Crystal, Space group, System, Method, Remark, ΔEf [eV]
orthorhombic MgPtPd₄, "Cmmm, orthorhombic", "neutral interstitial boron, 36-atom cell, μi = μi(pure element)", PET-OMAD-S (machine-learned potential), -, -1.10
monoclinic Ge₂TeS₂, "Cc, monoclinic", "neutral vacant tellurium site, 30-atom cell, μi = μi(pure element)", PBEsol+D3(BJ), doubtful: it includes the strain energy of another functional's geometry, 0.88
monoclinic Pb₄Sn₃S₄Se₃, "Cm, monoclinic", "neutral vacant tin site (site 3 of 3), 42-atom cell, μi = μi(pure element)", rev-vdW-DF2, doubtful: it includes the strain energy of another functional's geometry, 1.84
triclinic LiNb₃O₈ (lithium triniobate), "P1, triclinic", "neutral vacant niobium site (site 3 of 3), 36-atom cell, μi = μi(pure element)", r²SCAN, -, 13.53
LiYB4H16, P-42m, "neutral H vacancy (site 1 of 3), 44-atom cell, from the pure elements", rev-vdW-DF2, -, 1.92
trigonal Co₂In₃, "P-3m1, trigonal", "neutral vacant cobalt site, 30-atom supercell, In-rich conditions", MACE-MPA-0 (machine-learned potential), -, -0.06
orthorhombic Ta₄NbMo₃, "Pmmm, orthorhombic", "neutral niobium antisite on the tantalum site (next to 6 Mo, 2 Nb and 6 Ta), 32-atom cell, μi = μi(pure element)", HSE06, doubtful: it includes the strain energy of another functional's geometry, 0.11
rhombohedral ZrTi₃NbN₅, "R3m, rhombohedral", "neutral vacant niobium site, 40-atom cell, μi = μi(pure element)", r2SCAN+D3(BJ)-ATM, doubtful: it includes the strain energy of another functional's geometry, 1.27
trigonal Ga₃Al₃P₄As₂, "P3m1, trigonal", "neutral vacant gallium site (site 1 of 3), 48-atom cell, μi = μi(pure element)", MACE-MPA-0 (machine-learned potential), -, 3.20
hexagonal Mg₃PtPd₂Zn₃, "P-62m, hexagonal", "neutral interstitial oxygen, 27-atom cell, μi = μi(pure element)", rMS-RPBEl, doubtful: it includes the strain energy of another functional's geometry, -1.56
Y10Sn3Te3, P-62m, "neutral Te interstitial, 32-atom cell, from the pure elements", r²SCAN, -, -2.37
SrLaAuSTe2, Cmcm, "neutral Au vacancy, 36-atom cell, from the pure elements", HSE06, doubtful: it includes the strain energy of another functional's geometry, 0.83
monoclinic TaSi₇C₈, "Cm, monoclinic", "neutral silicon antisite on the carbon site (site 2 of 8), 32-atom cell, μi = μi(pure element)", PBEsol, -, 3.62
tetragonal In₄NPAs₂, "P-42m, tetragonal", "neutral vacant arsenic site, 32-atom cell, μi = μi(pure element)", PBEsol, -, 1.33
orthorhombic RuRhPtAl₃, "Amm2, orthorhombic", "neutral vacant aluminum site (next to 6 Al, 2 Pt, 2 Rh and 4 Ru), 24-atom cell, μi = μi(pure element)", PBEsol, -, 3.24
triclinic Pb₃Cd₃S₅Se, "P1, triclinic", "neutral sulfur antisite on the lead site (site 1 of 3), 24-atom cell, μi = μi(pure element)", rev-vdW-DF2, doubtful: it includes the strain energy of another functional's geometry, 2.05
monoclinic MgMn₂Cl₆, "C2/m, monoclinic", "neutral vacant chlorine site (next to 1 Mg and 2 Mn), 36-atom cell, μi = μi(pure element)", MACE-MPA-0 (machine-learned potential), not the ground state; doubtful: it includes the strain energy of another functional's geometry, 2.68
rhombohedral Mg₄Ta₃TiN₈, "R-3m, rhombohedral", "neutral vacant nitrogen site (next to 3 Mg, 2 Ta and 1 Ti), 32-atom cell, μi = μi(pure element)", PET-MAD-S 1.6 (machine-learned potential), -, 3.74
triclinic ordered GaP₀.₅As₀.₅, "P1, triclinic", "neutral native arsenic interstitial, 32-atom cell, μi = μi(pure element)", LDA, doubtful: it includes the strain energy of another functional's geometry, 3.33
L21 HfCu₂Al, -, "neutral vacant aluminum site, 32-atom cell, μi = μi(pure element)", r2SCAN+SOC, doubtful: it includes the strain energy of another functional's geometry, 3.04
orthorhombic Tl₂Cu₂GeTe₄, "Fmm2, orthorhombic", "neutral vacant tellurium site (site 2 of 2), 36-atom cell, μi = μi(pure element)", SOGGA, doubtful: it includes the strain energy of another functional's geometry, 1.42
monoclinic BaAgI₃, "C2/m, monoclinic", "neutral vacant iodine site (next to 2 Ag), 30-atom cell, μi = μi(pure element)", WC, doubtful: it includes the strain energy of another functional's geometry, 3.84
hexagonal NbGe₂ (niobium digermanide), "P6₄22, hexagonal", "neutral vacant germanium site, 27-atom supercell, Ge-rich conditions", PBEsol, -, 1.99
monoclinic Mg₃ScZr₂, "C2/m, monoclinic", "neutral vacant magnesium site (next to 8 Mg, 2 Sc and 2 Zr), 36-atom cell, μi = μi(pure element)", PBEsol, -, 1.42
tetragonal In₃Ga₄Sb₇, "I-4m2, tetragonal", "neutral vacant antimony site (site 3 of 4), 28-atom cell, μi = μi(pure element)", HSE06, doubtful: it includes the strain energy of another functional's geometry, 3.43
tetragonal Ca₂MgPd₃Sb₄, "P-4m2, tetragonal", "neutral native antimony interstitial, 30-atom cell, μi = μi(pure element)", PBEsol, -, 1.55
monoclinic MnVSe₃, "Pm, monoclinic", "neutral vacant selenium site (next to 3 V), 30-atom cell, μi = μi(pure element)", rVV10, -, 2.51
tetragonal Ca₃Mg₄La, "P4/mmm, tetragonal", "neutral lanthanum antisite on the calcium site (site 1 of 2), 32-atom cell, μi = μi(pure element)", mBEEF, doubtful: it includes the strain energy of another functional's geometry, -0.18
monoclinic GeSi₄C₄Sn, "Cm, monoclinic", "neutral vacant carbon site (4-fold site), 30-atom cell, μi = μi(pure element)", LDA, doubtful: it includes the strain energy of another functional's geometry, 3.31
tetragonal Mg₂FeRh₄Ge, "P4/mmm, tetragonal", "neutral vacant magnesium site (site 2 of 2), 32-atom cell, μi = μi(pure element)", PET-OMat-S (machine-learned potential), -, 2.31
tetragonal ordered MgS₀.₅Te₀.₅, "I-42d, tetragonal", "neutral native sulfur interstitial, 32-atom cell, μi = μi(pure element)", PBEsol, -, 0.58
orthorhombic Zr₃WN₆, "Cmc2₁, orthorhombic", "neutral vacant zirconium site (site 2 of 2), 40-atom cell, μi = μi(pure element)", optB86b-vdW, doubtful: it includes the strain energy of another functional's geometry, 7.94